Relaxed structures from a DFT study of SiH3SiH2SiH2 adsorbed on Ni/Si-terminated NiSi(111) precovered with 1.7 CH2CHCH2 per nm²

They can include metastable forms and reference structures, such as a clean host or a free molecule. Learned potentials proposed many of the starting structures, and made any amorphous part.

A slab (C6H17Ni42Si51), relaxed in rev-vdW-DF2 with the first 51 atoms held:
116
Lattice="12.2077 0 0 -3.6401 9.4845 0 0 0 27.5" pbc="T T F"
Si 10.925 0.632 6
Si 5.643 3.794 6
Si 0.36 6.955 6
Ni 10.224 2.833 6.214
Ni 4.942 5.995 6.214
Ni -0.341 9.156 6.214
Si 5.426 0.475 6.349
Si 0.144 3.637 6.349
Si 7.069 6.798 6.349
Si 1.746 1.488 6.425
Si 8.671 4.65 6.425
Si 3.389 7.811 6.425
Ni 3.874 2.291 6.56
Ni -1.409 5.453 6.56
Ni 5.516 8.614 6.56
Si 8.455 1.331 6.774
Si 3.172 4.492 6.774
Si -2.11 7.654 6.774
Ni 6.365 2.25 7.511
Ni 1.083 5.412 7.511
Ni 8.008 8.573 7.511
Ni -0.119 1.743 7.78
Ni 6.806 4.905 7.78
Ni 1.523 8.066 7.78
Si 9.998 2.662 8.517
Si 4.716 5.824 8.517
Si -0.567 8.985 8.517
Ni 2.372 1.702 8.731
Ni 9.297 4.863 8.731
Ni 4.015 8.025 8.731
Si 6.102 0.357 8.942
Si 4.499 2.505 8.866
Si 0.82 3.518 8.942
Si -0.783 5.667 8.866
Si 7.745 6.68 8.942
Si 6.142 8.828 8.866
Ni 8.229 1.16 9.077
Ni 2.947 4.321 9.077
Ni -2.336 7.483 9.077
Si 0.603 0.2 9.291
Si 7.528 3.361 9.291
Si 2.246 6.522 9.291
Ni 10.721 1.119 10.028
Ni 5.438 4.28 10.028
Ni 0.156 7.441 10.028
Ni 4.236 0.612 10.296
Ni -1.046 3.773 10.296
Ni 5.879 6.934 10.296
Si 2.147 1.531 11.033
Si 9.072 4.692 11.033
Si 3.789 7.854 11.033
Ni 6.723 0.585 11.235
Ni 8.35 6.885 11.242
Ni 1.445 3.747 11.257
Si 8.858 1.355 11.42
Si 3.588 4.53 11.405
Si -0.112 5.549 11.441
Si -1.72 7.663 11.426
Si 5.192 2.379 11.47
Si 6.828 8.707 11.451
Ni 0.415 0.02 11.577
Ni 7.326 3.176 11.58
Ni 2.04 6.339 11.595
Si -0.292 2.242 11.713
Si 1.371 8.561 11.73
Si 6.581 5.395 11.842
Ni 9.721 3.112 12.594
Ni 4.489 6.317 12.612
Ni -0.795 9.411 12.584
Ni 3.289 2.57 12.822
Ni -2.003 5.767 12.824
Ni 4.93 8.986 12.824
Si 6.543 0.308 13.642
Si 1.234 3.388 13.643
Si 8.189 6.626 13.602
Ni 5.784 2.534 13.696
Ni 0.467 5.601 13.654
Ni 7.525 8.883 13.653
Ni -0.541 1.912 13.843
Si 4.191 4.339 13.92
Ni 1.205 8.138 13.862
Si 1.073 0.417 14.02
Si 7.909 3.555 14.007
Si 2.573 6.332 13.986
Si -0.953 7.42 14.05
Si 9.597 1.101 14.107
Ni 6.325 5.162 14.106
Si 4.17 0.909 14.245
Si 5.819 7.479 14.231
Si -1.203 4.115 14.262
C 1.914 0.068 15.758
C 8.946 1.702 15.821
C 8.759 3.225 15.761
H 6.313 4.942 15.772
C -1.57 8.022 15.783
C 3.241 0.828 15.928
C 10.066 4.015 15.941
H -2.532 7.543 16.025
H 7.995 1.204 16.062
H 3.05 1.874 16.224
H 9.848 5.054 16.243
Si 5.845 6.399 16.273
H 1.195 0.398 16.53
H 8.022 3.554 16.516
H -0.828 7.702 16.538
H 9.689 1.412 16.588
H 3.865 0.366 16.712
H 10.697 3.566 16.728
H 2.835 8.854 16.721
H 3.137 4.854 16.94
H 7.02 6.788 17.122
Si 3.933 5.955 17.568
H 1.181 7.57 17.947
Si 2.637 7.898 17.852
H 4.38 5.483 18.921
H 3.046 8.577 19.121

A slab (C6H17Ni42Si51), relaxed in rev-vdW-DF2 with the first 51 atoms held:
116
Lattice="12.2077 0 0 -3.6401 9.4845 0 0 0 27.5" pbc="T T F"
Si 10.925 0.632 6
Si 5.643 3.794 6
Si 0.36 6.955 6
Ni 10.224 2.833 6.214
Ni 4.942 5.995 6.214
Ni -0.341 9.156 6.214
Si 5.426 0.475 6.349
Si 0.144 3.637 6.349
Si 7.069 6.798 6.349
Si 1.746 1.488 6.425
Si 8.671 4.65 6.425
Si 3.389 7.811 6.425
Ni 3.874 2.291 6.56
Ni -1.409 5.453 6.56
Ni 5.516 8.614 6.56
Si 8.455 1.331 6.774
Si 3.172 4.492 6.774
Si -2.11 7.654 6.774
Ni 6.365 2.25 7.511
Ni 1.083 5.412 7.511
Ni 8.008 8.573 7.511
Ni -0.119 1.743 7.78
Ni 6.806 4.905 7.78
Ni 1.523 8.066 7.78
Si 9.998 2.662 8.517
Si 4.716 5.824 8.517
Si -0.567 8.985 8.517
Ni 2.372 1.702 8.731
Ni 9.297 4.863 8.731
Ni 4.015 8.025 8.731
Si 6.102 0.357 8.942
Si 4.499 2.505 8.866
Si 0.82 3.518 8.942
Si -0.783 5.667 8.866
Si 7.745 6.68 8.942
Si 6.142 8.828 8.866
Ni 8.229 1.16 9.077
Ni 2.947 4.321 9.077
Ni -2.336 7.483 9.077
Si 0.603 0.2 9.291
Si 7.528 3.361 9.291
Si 2.246 6.522 9.291
Ni 10.721 1.119 10.028
Ni 5.438 4.28 10.028
Ni 0.156 7.441 10.028
Ni 4.236 0.612 10.296
Ni -1.046 3.773 10.296
Ni 5.879 6.934 10.296
Si 2.147 1.531 11.033
Si 9.072 4.692 11.033
Si 3.789 7.854 11.033
Ni 6.724 0.579 11.233
Ni 1.445 3.745 11.265
Ni 8.352 6.896 11.263
Si 8.853 1.341 11.43
Si 3.595 4.507 11.432
Si -0.111 5.547 11.434
Si -1.717 7.654 11.436
Si 5.198 2.375 11.493
Si 6.829 8.705 11.457
Ni 0.418 0.016 11.575
Ni 7.327 3.181 11.596
Ni 2.043 6.329 11.58
Si -0.291 2.236 11.714
Si 1.373 8.557 11.73
Si 6.601 5.394 11.758
Ni 9.729 3.096 12.592
Ni 4.488 6.304 12.583
Ni -0.792 9.404 12.582
Ni 3.293 2.576 12.832
Ni -1.999 5.751 12.827
Ni 4.951 8.946 12.835
Si 6.559 0.296 13.641
Ni 0.479 5.582 13.639
Si 8.172 6.559 13.644
Ni 7.518 8.832 13.65
Ni 5.795 2.529 13.723
Si 1.238 3.364 13.651
Ni -0.537 1.882 13.84
Ni 6.343 5.093 13.915
Ni 1.219 8.123 13.86
Si 1.065 0.373 14.028
Si 7.935 3.552 14.036
Si 4.217 4.338 14.001
Si 2.593 6.31 13.955
Si -0.937 7.399 14.045
Si 9.601 1.066 14.108
Si 4.178 0.905 14.242
Si -1.187 4.094 14.259
Si 5.818 7.351 14.267
C 1.929 0.036 15.759
C 8.966 1.68 15.828
C 8.79 3.207 15.775
C -1.54 7.992 15.785
C 3.253 0.8 15.926
C 10.104 3.987 15.948
H -2.494 7.501 16.036
H 8.011 1.19 16.074
H 3.062 1.843 16.233
H 9.895 5.024 16.262
H 1.212 0.36 16.535
H 8.059 3.537 16.535
H -0.788 7.68 16.533
H 9.709 1.385 16.591
Si 5.45 7.24 16.605
H 3.885 0.333 16.702
H 10.741 3.528 16.725
H 2.516 8.564 16.674
H 2.629 4.398 16.767
H 0.606 5.685 17.141
H 5.957 5.929 17.136
H 6.307 8.3 17.239
Si 3.258 7.512 17.441
Si 2.025 5.502 17.576
H 3.384 8.016 18.852
H 2.02 5.068 19.009

A slab (C6H17Ni42Si51), relaxed in rev-vdW-DF2 with the first 51 atoms held:
116
Lattice="12.2077 0 0 -3.6401 9.4845 0 0 0 27.5" pbc="T T F"
Si 10.925 0.632 6
Si 5.643 3.794 6
Si 0.36 6.955 6
Ni 10.224 2.833 6.214
Ni 4.942 5.995 6.214
Ni -0.341 9.156 6.214
Si 5.426 0.475 6.349
Si 0.144 3.637 6.349
Si 7.069 6.798 6.349
Si 1.746 1.488 6.425
Si 8.671 4.65 6.425
Si 3.389 7.811 6.425
Ni 3.874 2.291 6.56
Ni -1.409 5.453 6.56
Ni 5.516 8.614 6.56
Si 8.455 1.331 6.774
Si 3.172 4.492 6.774
Si -2.11 7.654 6.774
Ni 6.365 2.25 7.511
Ni 1.083 5.412 7.511
Ni 8.008 8.573 7.511
Ni -0.119 1.743 7.78
Ni 6.806 4.905 7.78
Ni 1.523 8.066 7.78
Si 9.998 2.662 8.517
Si 4.716 5.824 8.517
Si -0.567 8.985 8.517
Ni 2.372 1.702 8.731
Ni 9.297 4.863 8.731
Ni 4.015 8.025 8.731
Si 6.102 0.357 8.942
Si 4.499 2.505 8.866
Si 0.82 3.518 8.942
Si -0.783 5.667 8.866
Si 7.745 6.68 8.942
Si 6.142 8.828 8.866
Ni 8.229 1.16 9.077
Ni 2.947 4.321 9.077
Ni -2.336 7.483 9.077
Si 0.603 0.2 9.291
Si 7.528 3.361 9.291
Si 2.246 6.522 9.291
Ni 10.721 1.119 10.028
Ni 5.438 4.28 10.028
Ni 0.156 7.441 10.028
Ni 4.236 0.612 10.296
Ni -1.046 3.773 10.296
Ni 5.879 6.934 10.296
Si 2.147 1.531 11.033
Si 9.072 4.692 11.033
Si 3.789 7.854 11.033
Ni 6.725 0.594 11.202
Ni 1.441 3.755 11.265
Ni 8.345 6.888 11.274
Si 8.856 1.362 11.404
Si 3.577 4.533 11.404
Si -0.122 5.553 11.421
Si -1.715 7.674 11.437
Si 6.826 8.718 11.429
Si 5.181 2.383 11.47
Ni 0.417 0.021 11.575
Ni 7.317 3.171 11.585
Ni 2.019 6.375 11.638
Si -0.294 2.243 11.707
Si 1.375 8.581 11.75
Si 6.584 5.388 11.849
Ni 9.711 3.114 12.588
Ni 4.498 6.303 12.62
Ni -0.775 9.412 12.612
Ni 3.279 2.55 12.828
Ni -1.988 5.772 12.828
Ni 4.916 8.996 12.8
Si 6.543 0.353 13.577
Si 1.213 3.357 13.64
Ni 0.419 5.562 13.644
Si 8.224 6.603 13.636
Ni 7.55 8.878 13.628
Ni 5.761 2.537 13.707
Ni -0.561 1.897 13.832
Si 4.159 4.314 13.928
Ni 1.293 8.08 13.939
Si 1.085 0.445 14.01
Si 7.891 3.568 13.99
Si 2.54 6.165 13.962
Si 9.587 1.091 14.094
Si -0.922 7.445 14.077
Si 5.881 7.487 14.118
Ni 6.282 5.194 14.204
Si 4.152 0.898 14.295
Si -1.224 4.092 14.264
C 8.738 3.211 15.748
H 6.432 4.681 15.654
H 5.512 7.753 15.741
C 1.868 0.093 15.765
C 8.93 1.689 15.804
C -1.635 8.043 15.775
C 10.042 4.004 15.937
H -2.621 7.586 15.95
C 3.184 0.869 15.957
H 7.979 1.191 16.045
Si 2.135 7.763 16.073
H 2.966 1.92 16.213
H 9.823 5.044 16.233
Si 5.662 6.143 16.207
H 1.131 0.419 16.521
H 8.001 3.529 16.51
H 3.018 8.902 16.525
H 9.671 1.403 16.574
H -0.957 7.701 16.577
H 10.667 3.556 16.729
H 3.786 0.443 16.778
H 2.927 4.623 16.927
Si 3.46 6.019 17.038
H 1.019 7.699 17.081
H 6.715 6.499 17.217
H 3.592 6.336 18.505

A slab (C6H17Ni42Si51), relaxed in rev-vdW-DF2 with the first 51 atoms held:
116
Lattice="12.2077 0 0 -3.6401 9.4845 0 0 0 27.5" pbc="T T F"
Si 10.925 0.632 6
Si 5.643 3.794 6
Si 0.36 6.955 6
Ni 10.224 2.833 6.214
Ni 4.942 5.995 6.214
Ni -0.341 9.156 6.214
Si 5.426 0.475 6.349
Si 0.144 3.637 6.349
Si 7.069 6.798 6.349
Si 1.746 1.488 6.425
Si 8.671 4.65 6.425
Si 3.389 7.811 6.425
Ni 3.874 2.291 6.56
Ni -1.409 5.453 6.56
Ni 5.516 8.614 6.56
Si 8.455 1.331 6.774
Si 3.172 4.492 6.774
Si -2.11 7.654 6.774
Ni 6.365 2.25 7.511
Ni 1.083 5.412 7.511
Ni 8.008 8.573 7.511
Ni -0.119 1.743 7.78
Ni 6.806 4.905 7.78
Ni 1.523 8.066 7.78
Si 9.998 2.662 8.517
Si 4.716 5.824 8.517
Si -0.567 8.985 8.517
Ni 2.372 1.702 8.731
Ni 9.297 4.863 8.731
Ni 4.015 8.025 8.731
Si 6.102 0.357 8.942
Si 4.499 2.505 8.866
Si 0.82 3.518 8.942
Si -0.783 5.667 8.866
Si 7.745 6.68 8.942
Si 6.142 8.828 8.866
Ni 8.229 1.16 9.077
Ni 2.947 4.321 9.077
Ni -2.336 7.483 9.077
Si 0.603 0.2 9.291
Si 7.528 3.361 9.291
Si 2.246 6.522 9.291
Ni 10.721 1.119 10.028
Ni 5.438 4.28 10.028
Ni 0.156 7.441 10.028
Ni 4.236 0.612 10.296
Ni -1.046 3.773 10.296
Ni 5.879 6.934 10.296
Si 2.147 1.531 11.033
Si 9.072 4.692 11.033
Si 3.789 7.854 11.033
Ni 6.723 0.585 11.235
Ni 8.349 6.885 11.247
Ni 1.445 3.748 11.261
Si 8.858 1.358 11.415
Si 3.589 4.527 11.408
Si -0.113 5.549 11.434
Si -1.722 7.663 11.425
Si 6.828 8.708 11.45
Si 5.194 2.379 11.471
Ni 0.415 0.02 11.58
Ni 7.327 3.177 11.58
Ni 2.04 6.337 11.591
Si -0.293 2.242 11.713
Si 1.372 8.56 11.728
Si 6.58 5.395 11.85
Ni 9.721 3.111 12.594
Ni 4.488 6.316 12.607
Ni -0.79 9.409 12.582
Ni 3.293 2.572 12.821
Ni -2 5.763 12.822
Ni 4.929 8.993 12.814
Si 6.549 0.315 13.646
Si 1.235 3.373 13.644
Ni 0.47 5.589 13.644
Si 8.191 6.624 13.61
Ni 5.784 2.539 13.7
Ni 7.526 8.876 13.656
Ni -0.538 1.9 13.843
Si 4.194 4.34 13.936
Ni 1.224 8.133 13.86
Si 1.075 0.401 14.026
Si 7.903 3.555 14.01
Si 2.574 6.31 13.986
Si -0.935 7.415 14.03
Si 9.597 1.098 14.108
Ni 6.325 5.174 14.119
Si 4.175 0.909 14.241
Si 5.806 7.487 14.218
Si -1.2 4.106 14.259
C 1.931 0.046 15.758
C 8.948 1.698 15.822
C 8.76 3.222 15.759
H 6.381 5.042 15.82
C -1.526 8.004 15.773
C 3.251 0.818 15.926
C 10.067 4.012 15.936
H -2.474 7.505 16.024
H 7.997 1.2 16.066
H 3.053 1.862 16.224
H 9.85 5.053 16.232
Si 5.689 6.42 16.261
H 1.212 0.359 16.538
H 8.025 3.55 16.518
H -0.768 7.693 16.515
H 9.692 1.412 16.589
H 3.881 0.358 16.708
H 10.696 3.568 16.729
H 4.346 5.995 16.773
H 8.154 8.046 17.481
Si 7.009 7.246 18.015
H 8.754 4.679 18.699
H 6.124 8.18 18.785
Si 7.789 5.55 19.435
H 6.641 4.706 19.884
H 8.474 6.108 20.639

A slab (C6H17Ni42Si51), relaxed in rev-vdW-DF2 with the first 51 atoms held:
116
Lattice="12.2077 0 0 -3.6401 9.4845 0 0 0 27.5" pbc="T T F"
Si 10.925 0.632 6
Si 5.643 3.794 6
Si 0.36 6.955 6
Ni 10.224 2.833 6.214
Ni 4.942 5.995 6.214
Ni -0.341 9.156 6.214
Si 5.426 0.475 6.349
Si 0.144 3.637 6.349
Si 7.069 6.798 6.349
Si 1.746 1.488 6.425
Si 8.671 4.65 6.425
Si 3.389 7.811 6.425
Ni 3.874 2.291 6.56
Ni -1.409 5.453 6.56
Ni 5.516 8.614 6.56
Si 8.455 1.331 6.774
Si 3.172 4.492 6.774
Si -2.11 7.654 6.774
Ni 6.365 2.25 7.511
Ni 1.083 5.412 7.511
Ni 8.008 8.573 7.511
Ni -0.119 1.743 7.78
Ni 6.806 4.905 7.78
Ni 1.523 8.066 7.78
Si 9.998 2.662 8.517
Si 4.716 5.824 8.517
Si -0.567 8.985 8.517
Ni 2.372 1.702 8.731
Ni 9.297 4.863 8.731
Ni 4.015 8.025 8.731
Si 6.102 0.357 8.942
Si 4.499 2.505 8.866
Si 0.82 3.518 8.942
Si -0.783 5.667 8.866
Si 7.745 6.68 8.942
Si 6.142 8.828 8.866
Ni 8.229 1.16 9.077
Ni 2.947 4.321 9.077
Ni -2.336 7.483 9.077
Si 0.603 0.2 9.291
Si 7.528 3.361 9.291
Si 2.246 6.522 9.291
Ni 10.721 1.119 10.028
Ni 5.438 4.28 10.028
Ni 0.156 7.441 10.028
Ni 4.236 0.612 10.296
Ni -1.046 3.773 10.296
Ni 5.879 6.934 10.296
Si 2.147 1.531 11.033
Si 9.072 4.692 11.033
Si 3.789 7.854 11.033
Ni 6.723 0.585 11.235
Ni 8.349 6.885 11.247
Ni 1.445 3.748 11.261
Si 8.858 1.358 11.415
Si 3.59 4.527 11.409
Si -0.113 5.549 11.434
Si -1.722 7.663 11.425
Si 6.828 8.708 11.45
Si 5.194 2.379 11.471
Ni 0.415 0.02 11.58
Ni 7.327 3.177 11.58
Ni 2.04 6.337 11.591
Si -0.293 2.242 11.713
Si 1.372 8.56 11.728
Si 6.58 5.395 11.85
Ni 9.721 3.111 12.594
Ni 4.489 6.316 12.606
Ni -0.79 9.409 12.582
Ni 3.293 2.572 12.821
Ni -2 5.763 12.822
Ni 4.929 8.992 12.814
Si 6.549 0.315 13.646
Si 1.235 3.373 13.644
Ni 0.471 5.589 13.643
Si 8.191 6.624 13.61
Ni 5.784 2.539 13.7
Ni 7.526 8.876 13.656
Ni -0.538 1.899 13.842
Si 4.195 4.34 13.937
Ni 1.224 8.133 13.86
Si 1.075 0.4 14.026
Si 7.904 3.555 14.01
Si 2.574 6.31 13.986
Si -0.935 7.415 14.03
Si 9.597 1.098 14.107
Ni 6.326 5.174 14.119
Si 4.175 0.908 14.241
Si 5.805 7.487 14.218
Si -1.2 4.105 14.259
C 1.931 0.045 15.758
C 8.948 1.698 15.822
C 8.761 3.221 15.759
H 6.384 5.045 15.822
C -1.526 8.003 15.772
C 3.251 0.816 15.926
C 10.069 4.011 15.936
H -2.474 7.504 16.023
H 7.997 1.2 16.065
H 3.054 1.86 16.225
H 9.852 5.052 16.233
Si 5.691 6.422 16.262
H 1.212 0.358 16.538
H 8.027 3.55 16.518
H -0.768 7.691 16.515
H 9.692 1.411 16.589
H 3.882 0.356 16.707
H 10.697 3.566 16.728
H 4.349 5.997 16.777
H 8.145 8.074 17.461
Si 7.013 7.263 18.007
H 8.776 4.706 18.682
H 6.125 8.191 18.78
Si 7.823 5.582 19.428
H 6.684 4.741 19.905
H 8.529 6.151 20.615
